Tl₂Mn₂NpSe₄ (C2/m)
functional: r2SCAN+rVV10
net magnetic moment μ: 0.00 μ_B/atom